DFT results

* MgNiO2 (P4/mmm), temperature: 300: r²SCAN+U (remark: without scattering by spins) lattice thermal conductivity in its best direction at 300 K by the Boltzmann equation in r2SCAN+U 46.78 W/(m K), mean lattice thermal conductivity with one isotope of each element at 300 K by the Boltzmann equation in r2SCAN+U 48.05 W/(m K), lattice thermal conductivity along a at 300 K by the Boltzmann equation in r2SCAN+U 46.78 W/(m K), lattice thermal conductivity along b at 300 K by the Boltzmann equation in r2SCAN+U 46.78 W/(m K), lattice thermal conductivity along c at 300 K by the Boltzmann equation in r2SCAN+U 42.74 W/(m K)
* ZnNi3O2(SeO3)2 (R-3m), temperature: 300: r²SCAN+U (remark: without scattering by spins) lattice thermal conductivity in its best direction at 300 K by the Boltzmann equation in r2SCAN+U 8.27 W/(m K), mean lattice thermal conductivity with one isotope of each element at 300 K by the Boltzmann equation in r2SCAN+U 7.55 W/(m K), lattice thermal conductivity along a at 300 K by the Boltzmann equation in r2SCAN+U 8.27 W/(m K), lattice thermal conductivity along b at 300 K by the Boltzmann equation in r2SCAN+U 8.27 W/(m K), lattice thermal conductivity along c at 300 K by the Boltzmann equation in r2SCAN+U 5.69 W/(m K)